[r²SCAN+rVV10] α-cristobalite SiO₂(101) slab bearing 4.9 single silanols (≡Si-OH) per square nanometer of surface, band of the O-H stretch of weakly hydrogen-bonded OH bonded to Si (the 3rd highest in wavenumber of 3 such; one mode per cell) at the reacting site after the step Zr-O-H* + HfCl4 → Zr-O-HfCl3* + HCl (earlier: ZrCl4 binds at O-H and loses Cl as HCl, then H2O replaces the grafted group's Cl with OH, releasing HCl (three times)), simulation cell of 1.6 nm² (remark: such values missed their lab check in r2SCAN+rVV10; the product may have lower forms; rough for a hydrogen-bonded group): anharmonic frequency (Morse estimate) = 3427 cm-1
[r²SCAN+rVV10] hydroxylated monoclinic HfO2(-111), with 2.3 terminal OH and 2.3 bridging OH per nm², band of the O-H stretch of hydrogen-bonded OH bonded to two Hf (the higher in wavenumber of 2 such; one mode per cell) at the reacting site after the step O-H* + Si(nPr)Cl3 → O-Si(nPr)Cl2* + HCl, 1.3 nm² cell (remark: such values missed their lab check in r2SCAN+rVV10; the product may have lower forms; rough for a hydrogen-bonded group): anharmonic frequency (Morse estimate) = 3160 cm-1